According to GGA-PBEsol, In at the Si position in SiGe2C in P-4m2, No. 115 (1 in 8) has a density of states within about 0.4 eV of the Fermi level of 0.194 states/eV per atom. At the GGA-PBE level, Bi at the Sn position in La2SnS5 in Pbam, No. 55 (1 in 4) (remark: doubtful) shows a density of states within about 0.4 eV of the Fermi level of 0.161 states/eV per atom. At the WC level, V substituting for Nb in NbSi3C4 in P3m1 (1 in 4) shows a density of states within about 0.4 eV of the Fermi level of 0.243 states/eV per atom, a spin polarisation near the Fermi level of -0.13 %, a net spin moment of the cell of 0.485 μB and a largest spin moment on one atom of 0.170 μB. According to DFT-LDA, a neutral vanadium vacancy in KSc3VP4 in P-43m, No. 215 (36-atom cell) (remark: doubtful) has a density of states within about 0.4 eV of the Fermi level of 0.670 states/eV per atom. According to GGA-PBEsol, LaLuB12 in Fm-3m, No. 225 has a density of states within about 0.4 eV of the Fermi level of 0.132 states/eV per atom. According to GGA-PBEsol, a neutral Co vacancy in AgCoAl in I4mm (27-atom cell) has a density of states within about 0.4 eV of the Fermi level of 0.628 states/eV per atom. According to GGA-PBEsol, bcc Fe in Im-3m has a density of states within about 0.4 eV of the Fermi level of 0.942 states/eV per atom, a spin polarisation near the Fermi level of 35.32 %, a shear modulus (Hill average) of 104.4 GPa, a Young's modulus (Hill average) of 271.1 GPa, an elastic constant C11 of 328.6 GPa and an elastic constant C12 of 173.1 GPa. In the lab, it shows a shear modulus of 82 GPa (α, 293 K), a Young's modulus of 207 GPa (annealed), a C11 of 234 GPa (single crystal, 300 K) and a C12 of 141 GPa (α, single crystal). According to r²SCAN, SnSiGe2 in P3m1, No. 156 (under +2% of biaxial strain in the (0001) plane) has a density of states within about 0.4 eV of the Fermi level of 0.069 states/eV per atom. According to r²SCAN, a neutral Nb vacancy (site 3 of 4) in Hf3Nb5N8 in Pmm2 (32-atom cell) has a density of states within about 0.4 eV of the Fermi level of 0.275 states/eV per atom. At the GGA-PBEsol level, Co substituting for Pd (9-fold site) in YPdAl in P31m (1 in 9) shows a density of states within about 0.4 eV of the Fermi level of 0.685 states/eV per atom. According to GGA-PBEsol, a neutral Te interstitial in Nb5Te4 in I4/m (27-atom cell) has a density of states within about 0.4 eV of the Fermi level of 0.635 states/eV per atom. At the GGA-PBEsol level, Sb at the Mo position in WMoN2 in P3m1, No. 156 (25% Sb) (remark: doubtful: the average over energy may be far from the value at the Fermi level itself, and can even change the other way) shows a density of states within about 0.4 eV of the Fermi level of 0.559 states/eV per atom. At the vdW-DF-cx level, Zn at the Ga position in CaF2-type PtGa2 (1 in 16) shows a density of states within about 0.4 eV of the Fermi level of 0.418 states/eV per atom. At the DFT-LDA level, Pb at the Al position (site 2 of 3) in InAl5As6 in P-3m1, No. 164 (20% Pb) shows a density of states within about 0.4 eV of the Fermi level of 0.337 states/eV per atom. At the r²SCAN level, Hf at the Y position in yttrium dicarbide (YC2) in Immm, No. 71 (under +1% of biaxial strain in the (100) plane, 1 in 8) shows a density of states within about 0.4 eV of the Fermi level of 0.257 states/eV per atom. At the GGA-PBE level, In2MnFeO6 in P-6m2, No. 187 (remark: not the ground state) shows a density of states within about 0.4 eV of the Fermi level of 0.201 states/eV per atom, a spin polarisation near the Fermi level of -10.23 % and a largest spin moment on one atom of 3.654 μB.